amorphous SiO2 with 4.1 OH per nm², reaction [C7H17NO2Si]H* + Ru(EtCp)2 → [C7H17NO2Si]Ru(EtCp)* + EtCpH (Ru(EtCp)2 = bis(ethylcyclopentadienyl)ruthenium) at a full inhibitor layer of (3-aminopropyl)triethoxysilane (bound by APTES + H* → SiC7H18NO2* + C2H6O; 1.4 per nm²), 1.45 nm² cell by rev-vdW-DF2//r²SCAN+rVV10 (remark: not checked against measurements; an unconfirmed saddle; one patch of a glass that a learned potential made; the slab has a lower form) => transition-state energy (relative to the separated reactants) 1.63 eV, activation barrier (from the adsorbed state) 2.41 eV
bare W(110), reaction HfCp(NMe2)3 → Hf(C5H5)(NMe2)2* + NMe2* (HfCp(NMe2)3 = (cyclopentadienyl)tris(dimethylamido)hafnium) at a full inhibitor layer of ethanol (bound by EtOH → C2H5O* + ½ H2; 6.7 per nm²), 1.48 nm² cell by rev-vdW-DF2//r²SCAN+rVV10 (remark: not checked against measurements; from a constrained structure, not a true saddle; the inhibitors move aside, over an unknown barrier) => transition-state energy (relative to the separated reactants) 4.76 eV, activation barrier (from the adsorbed state) 5.42 eV, shift of the transition-state energy by the inhibitor (inhibited less uninhibited surface, each at its best site) 7.14 eV
clean (0001) surface of ruthenium, reaction [C2H3O2]* + AlMe3 → Me* + [C2H3O2]AlMe2* (AlMe3 = trimethylaluminium) at a full inhibitor layer of acetic acid (bound by AcOH → C2H3O2* + ½ H2; 7.6 per nm²), less one molecule per cell,, surface cell area 1.57 nm² by rev-vdW-DF2//r²SCAN+rVV10 (remark: not checked against measurements; a higher saddle may lie on the way; an unconfirmed saddle) => transition-state energy (relative to the separated reactants) 0.26 eV, activation barrier (from the adsorbed state) 0.80 eV
β-Si3N4(0001) with surface group densities of 6.0 nm⁻² (OH) and 6.0 nm⁻² (NH), reaction [C4H12NSi]* + Ru(tmm)(CO)3 → [C4H12NSi]Ru(tmm)(CO)2* + CO (Ru(tmm)(CO)3 = tricarbonyl(trimethylenemethane)ruthenium) at a full inhibitor layer of bis(dimethylamino)dimethylsilane (bound by SiMe2(NMe2)2 + H* → SiC4H12N* + C2H7N; 2.0 per nm²), less one molecule per cell,, surface cell area 1.50 nm² by r²SCAN+rVV10 (remark: not checked against measurements; an unconfirmed saddle; the slab has a lower form) => transition-state energy (relative to the separated reactants) 1.68 eV, activation barrier (from the adsorbed state) 2.38 eV